Computed values

Compound	Case	Method	Remark	Quadrupole coupling C_Q of ¹⁷O [MHz]
glassy InGaZnO4	O atom (bonded to 1 Ga and 3 Zn; 3.24 Å from the defect) at an O vacancy holding two H (charge +2; as one H on metal and a hydroxyl; the missing O was bonded to 3 In and 1 Zn; nearest metals In at 2.0 Å, In at 2.3 Å, In at 2.4 Å, Zn at 2.4 Å and Zn at 3.0 Å)	HSE06 on r2SCAN geometries	such values missed their lab check; a learned potential made the glass	-2.44